First-principles data

CdInSbTe [R3m], n-type carriers
functional: r2SCAN with spin–orbit coupling
remark: The undoped crystal's own electrons and holes change the coefficient by 10 μV/K or more up to 10¹⁸ per cm³ at 900 K, and the second set's often at heavier doping and lower temperature too. Those values hang on the gap, and on giving electrons and holes the same relaxation time. r2SCAN usually makes a gap too narrow. HSE06 gives these bands a gap of 0.55 eV
highest power factor over relaxation time (300 K): 0.71 ×10¹⁰ W/(m K² s)
highest power factor over relaxation time (600 K): 2.8 ×10¹⁰ W/(m K² s)
highest power factor over relaxation time (900 K): 9.4 ×10¹⁰ W/(m K² s)

Mg30CdZnO32 [P4/mmm], at 300 K
functional: r2SCAN meta-GGA
lattice thermal conductivity: 22 W/(m K)
isotopically pure lattice thermal conductivity: 23 W/(m K)
lattice thermal conductivity in 100 nm grains: 9.7 W/(m K)
lattice thermal diffusivity: 6.7 mm²/s
isochoric heat capacity: 3.28 MJ/(m³ K)
heat capacity weighted anharmonic linewidth percent of frequency: 0.92

Y3Rh3Ga8 [Immm]
functional: r2SCAN meta-GGA
resistivity at 300 K: 61 μΩ cm

La3BeSbS7 [P63]
functional: r2SCAN meta-GGA
highest phonon frequency: 478 cm-1
highest longitudinal phonon frequency at gamma: 475 cm-1
mean phonon frequency: 194 cm-1
Debye temperature of the mean phonon frequency: 371 K
widest phonon gap: 115 cm-1
zero point energy: 36.0 meV/atom